Computed values

* low-density a-InGaZnO4 model with ρ = 4.75 g·cm⁻³, O atom (bonded to 1 In and 2 Ga at 1.83 to 2.22 Å), pristine structure from quench run 7: r²SCAN with semicore states (remark: such values missed their lab check; a learned potential made the glass) NQCC C_Q for ¹⁷O 3.82 MHz
* bare W(110), reaction HfCp(NMe2)3 → C11H22HfN3* + H* (by C-H scission; HfCp(NMe2)3 = (cyclopentadienyl)tris(dimethylamido)hafnium) at a full inhibitor layer of ethanol (bound by EtOH → C2H5O* + ½ H2; 6.7 per nm²), 1.48 nm² cell: optB88-vdW//r²SCAN+rVV10 (remark: not checked against measurements; a product has no bond to the surface, and might desorb) reaction energy from the separated reactants to the adsorbed products 0.20 eV
* amorphous multicomponent oxide with In, Ga and Zn cations in a mole ratio of 2:2:1, Ga atom (bonded to 4 O; 3.63 Å from the defect) at interstitial H (charge +1; as a hydroxyl; nearest metals Zn at 2.4 Å, In at 2.6 Å, In at 2.7 Å, Zn at 2.8 Å and Ga at 2.9 Å): r2SCAN (remark: such values missed their lab check; a learned potential made the glass) ⁷¹Ga quadrupole coupling constant (C_Q) -14.0 MHz, quadrupole asymmetry parameter η 0.65
* Mo in place of one Ir atom 0.8 Å below the Si-terminated IrSi(011) surface, axes b < a < c: BEEF-vdW on rescaled rev-vdW-DF2 geometries (remark: the same calculation in rev-vdW-DF2 missed its lab check on pure metals) substitution energy of Mo for Ir relative to bulk Mo and bulk Ir 1.61 eV, segregation energy E_seg with respect to the same type of site at a depth of 3.5 Å (negative if this site is favoured) 0.26 eV
* outdiffusion of atomic hydrogen at the nickel/silicon-terminated NiSi(111) surface, axes b < a < c, the most weakly bound atom of an adsorbed layer of 10.4 H atoms/nm² (8 per cell), with the others left on the surface, from its most stable site 2.15 to 4.3 Å deep to that up to 2.15 Å deep, no tunneling: RPBE + harmonic transition-state theory on rescaled rev-vdW-DF2 geometries and vibrations (remark: not checked against measurements) decadic logarithm of the 200 °C rate coefficient in s⁻¹ 9.0, decadic logarithm of the 300 °C rate coefficient in s⁻¹ 9.7, decadic logarithm of the 400 °C rate coefficient in s⁻¹ 10.2
* bixbyite In2O3 (No. 206), V_In–Mg_In center, charge -1, spin 1/2, on the In site with 6 O at a mean 2.18 Å and the In site with 6 O at a mean 2.19 Å, about C1 symmetry, nucleus: In with 6 O at 2.14 to 2.42 Å, 3.28 Å from the atom with the most spin: DD-PBE0 on HSE06 geometries ¹¹⁵In nuclear quadrupole coupling constant 207 MHz, net unpaired spin inside the atomic Voronoi polyhedron -0.001 electrons
* amorphous SiO2 with 4.1 OH per nm², reaction O-SiH2(NEt2)* → O-SiH2(NHEt)* + CH2=CH2 (alkene elimination; following O-H* + SiH2(NEt2)2 → O-SiH2(NEt2)* + HNEt2; the grafted Si is bonded to one O of the surface), 1.45 nm² cell: transition-state theory on r²SCAN+rVV10 (remark: not checked against measurements; one patch of a glass that a learned potential made) log10 of the rate constant in s⁻¹ at 100 °C -11.7, log10 of the rate constant in s⁻¹ at 200 °C -6.5, log10 of the rate constant in s⁻¹ at 300 °C -3.0, log10 of the rate constant in s⁻¹ at 400 °C -0.6
* single molybdenum adatom at an A-type step, with its square microfacet, on Rh(111): transition-state theory on RPBE with PBEsol's prefactor (remark: the same calculation in r2SCAN+rVV10 missed its lab check on barriers; the adatom is metastable, as it's lower once it enters or rearranges the surface) k_terrace per path for hopping (T = 25 °C) 290000 s⁻¹, k_terrace per path for hopping (T = 100 °C) 7.6e+06 s⁻¹, k_terrace per path for hopping (T = 250 °C) 3.2e+08 s⁻¹, k_terrace per path for hopping (T = 400 °C) 2.6e+09 s⁻¹
* wurtzite ZnO, V_Zn–Cu_Zn center, charge -2, spin 1/2, about Cs symmetry, nucleus: O with 4 Zn at 1.96 to 1.99 Å, 4.87 Å from the atom with the most spin, mean of 2 alike: PBEsol on HSE06 geometries a_iso(¹⁷O) -0.64 MHz, ¹⁷O anisotropic HFCC A_aniso (A∥ = A_iso + 2A_aniso) -0.79 MHz, net unpaired spin inside the atomic Voronoi polyhedron 0.004 electrons
* amorphous In-Zn oxide (In:Zn = 1:3), O atom (neighbours Zn at 1.97 Å (which has 4 O), Zn at 2.00 Å (4 O), Zn at 2.05 Å (4 O), Zn at 2.16 Å (4 O); 1.97 Å from the defect) at an O vacancy (charge +2; the missing O was bonded to 2 In and 2 Zn; nearest metals Zn at 1.8 Å, Zn at 2.4 Å, In at 2.6 Å, Zn at 2.6 Å and In at 2.7 Å), 1 eV broadening, energy scale calibrated to ZnO's measured peak: r²SCAN with a full core hole (remark: not checked against measurements; a learned potential made the glass) cross section at the 1st of 4 maxima in the O K-edge NEXAFS spectrum 1.05 Mb, oxygen K-edge photoabsorption cross section at peak 2 of 4 0.81 Mb, O K-edge XAS peak height (absolute cross section, 3rd of 4 peaks) 0.52 Mb, σ_peak (O K-edge, peak 4 of 4) 0.47 Mb
* sinoite (Si2N2O), P_Si, charge 0, spin 1/2, about C1 symmetry, nucleus: Si with 1 O at 1.62 Å and 3 N at 1.71 to 1.73 Å, 3.02 Å from the atom with the most spin: DD-PBE0 on HSE06 geometries (remark: this charge is never the stable one) net unpaired spin inside the atomic Voronoi polyhedron 0.012 electrons
* gaseous PtHCl2I(CO)2: ωB97X-D3(BJ) electric dipole moment 3.75 D